Calculated properties

We ran r2SCAN ΔSCF on r2SCAN+rVV10 geometries on a C atom (bonded to H, O and 2 C) of intact adsorbed iPrOH on bare monoclinic HfO2(001) (coverage 0.95 per nm²) (remark: its lab check passed, but had no case like this; the surface is metastable, as it has a lower form; at best metastable, as a reacted form is lower; a bond of the surface opens) and found that its core-level C 1s binding energy (from the vacuum level of the adsorbate-free surface, calibrated to one measured line) is 292.69 eV. When a C atom (bonded to 2 O, and to O and Zr of the surface) of intact adsorbed CO2 on ZrO2(-111) (monoclinic, hydroxylated, bridging OH at 4.5 nm⁻²) (surface coverage 0.75 nm⁻²) is calculated with HSE06 ΔSCF on r2SCAN+rVV10 geometries (remark: its lab check passed, but had no case like this; a bond of the surface opens; less sure, as electrons probably drifted into a level that the hole pulls down), the core-level C 1s binding energy (from the vacuum level of the adsorbate-free surface, calibrated to one measured line) is 294.71 eV. When a C atom (in C4H10AlO; bonded to H, O and 2 C) of the adsorbed product of the step O-H* + AlMe2(OiPr) → O-AlMe(OiPr)* + CH4 on chlorinated α-Al2O3(0001), with 5.1 terminal Cl and 5.1 bridging OH per nm² (coverage 0.73 per nm²) is calculated with PBEsol ΔSCF on r2SCAN+rVV10 geometries (remark: its lab check passed, but had no case like this; the product may have lower forms), the core-level C 1s binding energy (from the vacuum level of the adsorbate-free surface, calibrated to one measured line) is 292.86 eV. We ran r2SCAN ΔSCF on r2SCAN+rVV10 geometries on a C atom (in C2H5Zn; bonded to 3 H and C) of the adsorbed product of the step ZnEt2 → ZnEt* + Et* on ZnO(10-10) (wurtzite, clean surface) (surface coverage 0.75 nm⁻²) (remark: its lab check passed, but had no case like this; the product may have lower forms) and found that its core-level C 1s binding energy (from the vacuum level of the adsorbate-free surface, calibrated to one measured line) is 290.05 eV.